Simulation summary

| Formula | Symmetry | Case | Theory | Remark | Result |
|---|---|---|---|---|---|
| orthorhombic PbSn2HgTe4 | Cmmm | - | PBEsol | - | average DOS within approximately ±0.4 eV of the Fermi level 0.322 states/eV per atom; ΔE relative to the P2/m configuration -0.221 meV per atom |
| rhombohedral AlInS2 | R3m | - | HLE17 | - | electron effective mass 0.33 mₑ |
| rhombohedral TiSn3S8 | R-3m | - | MACE-MPA-0 (machine-learned potential) | - | lowest optical-branch frequency at the BZ center (negative for an imaginary mode) 53.27 cm-1 |
| SbB4P5 | R3m | - | PBEsol | - | average DOS within approximately ±0.2 eV of the Fermi level 0.099 states/eV per atom |
| triclinic C10H8I2F2N2Pt | P-1 | external pressure of 0.5 GPa | r²SCAN+rVV10 | - | cell volume per atom 12.7 Å³/atom |
| orthorhombic Pd4Ag5 | Immm | - | r²SCAN | - | average DOS within approximately ±0.2 eV of the Fermi level 0.369 states/eV per atom; modulus of rigidity (Hill average) 43.24 GPa; VRH Young's modulus 117.2 GPa; Poisson's ratio (Hill) 0.356; polycrystalline P-wave velocity 4.179 km/s; S-wave velocity of the polycrystalline material 1.978 km/s |
| orthorhombic Zn2SnGeAs4 | Aem2 | - | HSE06 | doubtful: it includes the strain energy of another functional's geometry | ΔE relative to the I-4 configuration 30.48 meV per atom |
| monoclinic Mn2TiS4 | Cm | - | PET-OMat-S (machine-learned potential) | - | modulus of rigidity (Hill average) 47.52 GPa; VRH Young's modulus 103.7 GPa; Poisson's ratio (Hill) 0.091; polycrystalline P-wave velocity 4.945 km/s; S-wave velocity of the polycrystalline material 3.317 km/s; elastic Debye temperature θ_D 430.7 K |